Calculated properties

At the HSE06 level, a freestanding sheet of SnAt$_{2}$ (2L, parallel, top-layer At over bottom-layer Sn) shows a computed energy gap of 1.95 eV.